Computed values

1. orthorhombic FeGaO3 in Pna21: r2SCAN+U VB effective density of states at 300 K 1.1e+20 cm⁻³, energy separation to the next valence band of the same spin 0.04 eV, magnitude of the VBM offset between spin channels 0.22 eV